Simulation summary

Q: What does r2SCAN molecular dynamics give for the recoil ejection of Br from the surface of Si(111), with one H on each top Si atom, then modified (H replaced by Br: 2.6 per nm²) (kick along the outward normal to the Br atom, which has 1 Br-Si bond to the surface and is outermost, 1.15 nm² cell at 0 K, one trajectory after a recoil of 4.817 eV)?
A: The max. Br restoring force is 2.35 eV/Å, the Br height change z − z_0 at the peak restoring force is 0.73 angstrom, the polar emission angle as the Br comes clear of the surface is 0 deg, the lateral KE of the ejected Br as it comes clear is 0.00 eV, the kinetic energy of the substrate when Br clears the surface is 0.42 eV and the Δr_max of the slab atoms as the ejected Br comes clear is 0.29 angstrom.